First-principles data

With r2SCAN, we obtain for Cu2ScAs2 (No. 164) a mean Bader charge (Sc) of 1.64 e, a mean Bader charge (Cu) of 0.23 e and a mean Bader charge (As) of -1.05 e. Calculations on RhPtSe4 (No. 12) with r2SCAN+rVV10 yield an absorption of a small sphere in water (400 to 700 nm) of 13 μm²/μm³ and an absorption of a small sphere in water (700 to 1350 nm) of 5.8 μm²/μm³. Calculations on AgCa3 (No. 62) with r2SCAN yield a formation energy of -0.18 eV per atom. With r2SCAN, we obtain for Pt5Pd5Hf2 (No. 12) an absorption of a small sphere in water (400 to 700 nm) of 12 μm²/μm³ and an absorption of a small sphere in water (700 to 1350 nm) of 4.1 μm²/μm³.